Simulation summary

r2SCAN run on ZrHf₅ (space group P6̄2m, #189) finished: nearest neighbours (Hf–Hf) = 3.13 Å, nearest neighbours (Hf–Zr) = 3.15 Å